Calculated properties

Q: What does HSE06 on r²SCAN geometries give for an O atom (bonded to 1 In, 1 Ga and 2 Zn; 2.68 Å from the defect) at interstitial H (charge -1; as H on metal; nearest metals Ga at 1.7 Å, Zn at 1.7 Å, Zn at 2.8 Å, Ga at 3.1 Å and Zn at 3.2 Å) in InGaZnO4 in the amorphous phase (remark: such values missed their lab check; a learned potential made the glass; usually not the lowest form at this charge)?
A: The oxygen-17 quadrupolar coupling C_Q is -1.98 MHz.